{"formula": "magnesium tin cobalt fluoride MgSnCoF6", "sg": "P312, No. 149", "case": "(11-20) surface plane, film thickness 8.0 Å", "xc": "PBEsol", "conduction band minimum below the vacuum level [eV]": 4.8}